First-principles data

## monoclinic InHg2AgSe3S (space group Cm)
DFT-PBEsol results
Voigt–Reuss–Hill shear modulus: 14.69 GPa
Hill-averaged Young's modulus: 40.39 GPa
νH: 0.374
polycrystalline longitudinal sound velocity: 3.272 km s⁻¹
polycrystalline shear wave velocity: 1.466 km s⁻¹
θD^el: 163.9 K

## orthorhombic ZnRh2Ru (space group Cmmm)
MACE-MPA-0 (machine-learned potential) results
wavenumber of the lowest-lying optical phonon at the Brillouin zone centre (negative if imaginary): 52.84 cm^-1

## WAl (space group I41/amd)
optB88-vdW results
remark: doubtful: it includes the strain energy of another functional's geometry
energy difference ΔE with respect to the P4/nmm phase: 80.84 meV/atom

## triclinic CH2N4 (space group P1)
vdW-DF3-opt1 results
remark: without LO-TO splitting
ω_max(Γ): 3209 cm^-1

## ZrTa2MoSi2 (space group Cm)
DFT-PBEsol results
cell volume per atom: 16.0 Å³ per atom

## rhombohedral CoCaF6 (space group R-3m), on the lattice of BaCoF6
r2SCAN+rVV10 results
total magnetic moment per atom: 0.62 Bohr magnetons per atom

## rhombohedral Zn3Cd4S6Se (space group R3m), -1% biaxial strain in the (0001) plane
Stillinger-Weber (force field) results
remark: without LO-TO splitting
ω_max(Γ): 451 cm^-1

## rhombohedral MoLi3Se3F3 (space group R3)
optB88-vdW results
E_form: -1.79 eV per atom

## hexagonal Zr2Hf3Sc (space group P-62m)
PET-OMat-S (machine-learned potential) results
elastic constant C44: 48.57 GPa
νH: 0.254
polycrystalline longitudinal sound velocity: 4.266 km s⁻¹
polycrystalline shear wave velocity: 2.451 km s⁻¹
θD^el: 285.8 K

## 4Ha-tantalum(IV) selenide, -1% biaxial strain in the (0001) plane
r2SCAN+D3(BJ) results
remark: without LO-TO splitting
ω_max(Γ): 275 cm^-1

## orthorhombic AuYSrSeTe2 (space group Cmcm)
r2SCAN+D3(BJ)-ATM results
E_form: -1.50 eV per atom

## Ba2ZnF6 (space group P-3m1), +1.5% uniaxial strain along [0001], other dimensions held
DFT-HSE06 results
calculated lowest direct band-gap energy E_dir: 8.244 eV

## monoclinic Cu4Ge2SeSTe4 (space group Cm)
r2SCAN+D3(BJ)-ATM results
calculated band-gap energy: 0.00 eV

## trigonal PbHgS (space group P3m1)
MS0 results
E_form: -0.23 eV per atom

## monoclinic Zn6SeTe3S2 (space group C2)
DFT-r2SCAN results
electronic density of states near the Fermi level (within about 0.4 eV): 0.205 states/eV per atom

## hexagonal ordered Si0.5Ge0.5 (space group P-6m2), +3.6% shear strain between [0001] and [11-20]
Tersoff (force field) results
wavenumber of the lowest-lying optical phonon at the Brillouin zone centre (negative if imaginary): 83.65 cm^-1

## monoclinic CdZn3SSe2Te (space group Cm)
optB88-vdW results
directional harmonic mean hole mass ⟨1/mh*⟩⁻¹: 0.227 m₀

## Al3NPAs (space group Imm2), at 2.5 GPa
r2SCAN-L results
calculated lowest direct band-gap energy E_dir: 0.772 eV

## hexagonal GaNiPtSc (space group P-6m2)
DFT-r2SCAN results
E_form: -0.85 eV per atom

## rhombohedral PdSrH6 (space group R-3m), -2.25% uniaxial strain along [0001], other dimensions held
DFT-PBEsol results
remark: without LO-TO splitting
ω_max(Γ): 1974 cm^-1

## orthorhombic Zn6STe5 (space group C222)
DFT-r2SCAN results
average electron effective mass: 0.13 m₀

## rhombohedral In4NP3 (space group R3m), +2% biaxial strain in the (0001) plane
DFT-PBEsol results
wavenumber of the lowest-lying optical phonon at the Brillouin zone centre (negative if imaginary): 41.08 cm^-1

## Ga4Sb3As (space group P3m1)
DFT-r2SCAN results
cell volume per atom: 27.3 Å³ per atom

## rhombohedral GaCdAsSe (space group R3m)
RPA@r2SCAN results
E_form: -0.55 eV per atom